{"compound": "cubic MgEr2Te4", "space_group": "Fd-3m", "system": "hydrogen interstitial", "method": "the study of a defect (r2SCAN+rVV10, against HSE06's band edges)", "ΔHf of the defect at EF = E_VBM + Eg/2 in its most favorable growth limit [eV]": 1.66, "formation energy of H_i⁺ at the VBM [eV]": 1.01}
{"compound": "monoclinic La2O4", "space_group": "C2/m", "system": "nitrogen-on-oxygen substitution", "method": "the study of a defect (r2SCAN, against HSE06's band edges)", "ΔHf of the defect at EF = E_VBM + Eg/2 in its most favorable growth limit [eV]": 3.38, "E_form (lowest-energy defect site, midgap EF, growth conditions favouring the defect) [eV]": 3.38}
{"compound": "tetragonal lanthanum copper oxysulfide", "space_group": "P4/nmm", "system": "nickel-on-copper substitution", "method": "the study of a defect (r2SCAN, against HSE06's band edges)", "ΔHf of the defect at EF = E_VBM + Eg/2 in its most favorable growth limit [eV]": 0.69}
{"compound": "Si2ON2", "space_group": "Cmc21", "system": "F on O's site", "method": "the study of a defect (r2SCAN, against HSE06's band edges)", "ΔHf of the defect at EF = E_VBM + Eg/2 in its most favorable growth limit [eV]": 1.58}
{"compound": "tetragonal BiAl2P", "space_group": "I-42d", "system": "lithium interstitial", "method": "the study of a defect (r2SCAN+rVV10, against HSE06's band edges)", "ΔHf of the defect at EF = E_VBM + Eg/2 in its most favorable growth limit [eV]": 0.44, "interstitial E_f at EF = Eg/2 (elemental chemical potential) [eV]": -0.40}
{"compound": "GaAlSb2", "space_group": "R3m", "system": "Hg on Ga's site", "method": "the study of a defect (r2SCAN, against HSE06's band edges)", "ΔHf of the defect at EF = E_VBM + Eg/2 in its most favorable growth limit [eV]": 0.43, "E_form (lowest-energy defect site, midgap EF, growth conditions favouring the defect) [eV]": 0.43}
{"compound": "rhombohedral Ga4HgSb4Te", "space_group": "R3m", "system": "sodium interstitial", "method": "the study of a defect (r2SCAN, against HSE06's band edges)", "ΔHf of the defect at EF = E_VBM + Eg/2 in its most favorable growth limit [eV]": 0.91, "interstitial E_f at EF = Eg/2 (elemental chemical potential) [eV]": -0.82}
{"compound": "Mg2SnGeN4", "space_group": "Pmn21", "system": "interstitial Ne", "method": "the study of a defect (r2SCAN, against HSE06's band edges)", "ΔHf of the defect at EF = E_VBM + Eg/2 in its most favorable growth limit [eV]": 2.62, "interstitial E_f at EF = Eg/2 (elemental chemical potential) [eV]": 2.62}
{"compound": "monoclinic HgCu2SiTe3S", "space_group": "Cm", "system": "fluorine interstitial", "method": "the study of a defect (r2SCAN+rVV10, against HSE06's band edges)", "ΔHf of the defect at EF = E_VBM + Eg/2 in its most favorable growth limit [eV]": 1.35, "interstitial E_f at EF = Eg/2 (elemental chemical potential) [eV]": -2.83}
{"compound": "monoclinic Zn7MgO8", "space_group": "Cm", "system": "oxygen monovacancy", "method": "the study of a defect (r2SCAN, against HSE06's band edges)", "ΔHf of the defect at EF = E_VBM + Eg/2 in its most favorable growth limit [eV]": 0.39}
{"compound": "tetragonal In2ZnGeN4", "space_group": "I-42m", "system": "germanium on the indium site", "method": "the study of a defect (r2SCAN, against HSE06's band edges)", "ΔHf of the defect at EF = E_VBM + Eg/2 in its most favorable growth limit [eV]": -1.19}
{"compound": "monoclinic Cd2Ge2AsP3", "space_group": "C2", "system": "magnesium interstitial", "method": "the study of a defect (r2SCAN, against HSE06's band edges)", "ΔHf of the defect at EF = E_VBM + Eg/2 in its most favorable growth limit [eV]": 1.87, "interstitial E_f at EF = Eg/2 (elemental chemical potential) [eV]": 0.68}